Computed values

Within LDA on r2SCAN geometries, the γ-line for a rigid shift of 1/2[11̄0] on the (111) plane of elemental silicon (space group Fd3̄m) (shuffle set, free-hole concentration of 10×10²⁰ cm⁻³) (remark: not checked against measurements) is found to have a unstable stacking fault energy (also relaxed sideways) of 1375 mJ/m². Within PBEsol on r2SCAN geometries, slip by 1/2[1-10] on (110) in ZnTe (space group F-43m) (remark: not checked against measurements) is found to have a unstable stacking fault energy (also relaxed sideways) of 661 mJ/m². Within HSE06 on r2SCAN geometries, the γ-line for a rigid shift of 1/6[112̄] on the (111) plane of gallium(III) antimonide (space group F4̄3m) (glide set, n-type, free carriers 10×10²⁰ /cm³) (remark: not checked against measurements; the cell has little or no gap) is found to have a unstable stacking fault energy (relaxed only along the normal) of 1121 mJ/m² and a fault energy after the whole slip (relaxed only along the normal) of 35.0 mJ/m². Within HSE06 on r2SCAN geometries, the γ-line for a rigid shift of 1/2[11̄0] on the (111) plane of boron monoarsenide (space group F4̄3m) (shuffle set, free-hole concentration of 2×10²⁰ cm⁻³) (remark: not checked against measurements) is found to have a unstable stacking fault energy (also relaxed sideways) of 3145 mJ/m². Within DFT-r2SCAN, the γ-line for a rigid shift of 1/3[1̄21̄0] on the (101̄0) plane of carborundum (space group P6₃mc) (cut through the narrow interlayer gap, 0.89 Å wide) (remark: not checked against measurements) is found to have a unstable stacking fault energy (relaxed only along the normal) of 4443 mJ/m², a fraction of the slip at the energy's maximum (relaxed only along the normal) of 0.5 and a greatest restoring stress (relaxed only along the normal) of 68.99 GPa. The γ-line for a rigid shift of 1/2[11̄0] on the (111) plane of gallium monophosphide (space group F4̄3m) (shuffle plane, 3% compression along the slip-plane normal, work done against that constant stress included) was studied in HSE06 on r2SCAN geometries (remark: not checked against measurements), where its unstable stacking fault energy (also relaxed sideways) equals 1423 mJ/m². Within PBEsol on r2SCAN geometries, slip by 1/2[1-10] on (110) in InP (space group F-43m) (remark: not checked against measurements) is found to have a unstable stacking fault energy (also relaxed sideways) of 1094 mJ/m². Within PBEsol on r2SCAN geometries, the γ-line for a rigid shift of 1/3[11̄00] on the (0001) plane of zinc monoxide (space group P6₃mc) (glide set, 3% normal compression of the slip plane, enthalpy-type fault energy at the fixed normal stress this strain produces) (remark: not checked against measurements) is found to have a unstable stacking fault energy (relaxed only along the normal) of 1129 mJ/m² and a fault energy after the whole slip (relaxed only along the normal) of 70.1 mJ/m². Within LDA on r2SCAN geometries, slip on (011) with slip vector [100] in tungsten silicide (space group I4/mmm) (interplanar spacing 0.98 Å at the slip plane) (remark: not checked against measurements) is found to have a unstable stacking fault energy (relaxed only along the normal) of 2170 mJ/m². The γ-line for a rigid shift of 1/2[11̄1] on the (110) plane of ruthenium monoaluminide (space group Pm3̄m) (ε_zz = −3% (z ∥ plane normal), enthalpy at the corresponding fixed σ_zz) was studied in DFT-r2SCAN (remark: not checked against measurements; this method probably overstates the magnetism), where its unstable stacking fault energy (also relaxed sideways) equals 1222 mJ/m² and its fraction of the slip at the energy's maximum (also relaxed sideways) equals 0.48.